hexagonal iron germanide (P6/mmm, #191) was studied in DFT-r2SCAN, where its density equals 7.27 g/cm³, its cohesive energy equals 4.26 eV/atom and its states at Fermi level equals 0.642 per eV per atom.
Within DFT-PBE, Au₃CsSe₂ (P3̄m1, #164) is found to have a density of 7.05 g/cm³, an energy above competing phases of -39 meV/atom and a cohesive energy of 3.01 eV/atom.
PtMn₂O₆ (P4₂/mnm, #136) was studied in r2SCAN+U, where its density equals 7.57 g/cm³.
AlTcTi₂ (Fm3̄m, #225) was studied in DFT-r2SCAN, where its density equals 5.97 g/cm³, its cohesive energy equals 5.32 eV/atom and its states at Fermi level equals 0.354 per eV per atom.
Within r2SCAN+rVV10, KBeP (P4/nmm) is found to have a density of 2.28 g/cm³ and a cohesive energy of 3.29 eV/atom.
Rh₄Mn₄C (P4/mmm, #123) was studied in DFT-PBE, where its density equals 9.38 g/cm³, its energy above competing phases equals 127 meV/atom, its cohesive energy equals 5.25 eV/atom and its states at Fermi level equals 0.95 per eV per atom.
In experiments on VO (Fm-3m), the cohesive energy is 1195 kJ/mol (heats of formation). In experiments on VO (rock-salt, Fm-3m), the density is 5.758 g/cm³ (287 K). vanadium monoxide (VO) (P6₃/mmc, #194) was studied in DFT-r2SCAN, where its density equals 5.26 g/cm³ and its cohesive energy equals 5.64 eV/atom.
MoLiCsP₂ (I4̄m2, #119) was studied in DFT-r2SCAN, where its density equals 4.06 g/cm³, its energy above competing phases equals 167 meV/atom, its cohesive energy equals 3.44 eV/atom and its states at Fermi level equals 0.45 per eV per atom.